First-principles data

Task: estimate the DFT (LDA) result for CsKPdBr4 (space group Pmmm, No. 47) (remark: doubtful: it includes the strain energy of another functional's geometry).
Answer: energy of mixing from K2PdBr4 and Cs2PdBr4 in the P4/mmm structure 4.827 meV/atom